compound & symmetry & case & functional & nearest-neighbor distance averaged over all atoms [angstrom] & slab thickness between the outermost nuclei [angstrom] & shortest interatomic distance [angstrom] \\
\hline
(100)-oriented tetragonal CoGa$_{3}$ surface & P4$_{2}$/mnm & 6.3 Å thick layer & PBE & 2.396 & 4.678 & 2.274 \\